Computed values

formula	symmetry	case	theory	(0/-1) CTL above the VBM [eV]	(0/-1) CTL below the CBM [eV]
BaZnPF	P4/nmm	O on F's site	r²SCAN with HSE06 band edges	0.05	1.18